At the DFT-r2SCAN level, LiY4Al3 (space group Im-3m) shows an energy of formation of -0.37 eV/atom.